DFT results

Within TM, NiAsO₄ [No. 109] is found to have a maximum site-projected spin moment of 0.920 μB.
Within PBEsol, Nb₄SiBi₂(101) [No. 140] (11.1 Å thick layer) is found to have a surface energy γ of 1.80 J m-2.